DFT-HSE06 gives a ruthenium dopant on a zinc site (Ru_{Zn}) in B4 ZnO (charge +1, spin 5/2, about C3v symmetry, nucleus: O with 3 Zn at 2.02 Å and 1 Ru at 2.05 Å, 2.05 Å from the atom with the most spin, mean of 4 alike) a PAW-sphere p spin population of the atom of 0.200 electrons. DFT-HSE06 predicts that the boron-hydrogen pair (B_{Si}–H_{i}) in low quartz (SiO2) (charge -1, spin 1/2, about C1 symmetry, nucleus: O with 2 Si at 1.61 Å, 2.43 Å from the atom with the most spin) (remark: this charge is never the stable one) has a PAW-sphere p spin population of the atom of 0.015 electrons.